Calculated properties

Calculations on GePPd2Sr (space group I4mm) with r²SCAN yield a resistivity ρ at 300 K of 27.7 μΩ·cm.
With GGA-PBEsol, we obtain for ZnCdSSe (space group Cm) (+1% biaxial strain in the (001) plane) a volume per atom of 23.7 Å³ per atom.
Calculations on CsGeSb (space group P3m1) with WC yield a volume per atom of 35.1 Å³ per atom.
With r²SCAN, we obtain for ZrAuGa (space group F-43m) a bulk modulus of 129 GPa.
With SevenNet-l3i5 (machine-learned potential), we obtain for PbN3Cl (space group P21/m) (+2.4% uniaxial strain along [001]) (remark: doubtful: it relaxed to a cell whose proportions differ from the given one's by over 8%) a volume per atom of 18.6 Å³ per atom.
Calculations on CaCo2Zr (space group P4/mmm) (using the CaZrIr2 cell parameters) with HSE12 yield a N(E) within ~0.2 eV of EF of 0.545 states/eV per atom, a spin polarisation in the vicinity of the Fermi level of -20.67 % and a maximum atom-resolved spin moment of 1.737 Bohr magnetons.
Calculations on Sn2Ge3Si3 (space group Cmm2) with PET-MAD-S 1.6 (machine-learned potential) yield a θD from the mean sound velocity of 323.2 K.
Calculations on MgO4Sc2 (space group Imma) with r²SCAN (remark: doubtful) yield an orientationally averaged effective hole mass (harmonic average) of 2.813 mₑ.